When ScBi2FeO6 (R3, no. 146) (+1% biaxial strain in (0001), no Poisson relaxation) is calculated with DFT-PBEsol, the mean distance to the closest neighbouring atom is 2.064 angstrom, the d_min(O–first shell) is 1.962 angstrom and the longest O bond length in the first coordination shell is 2.526 angstrom.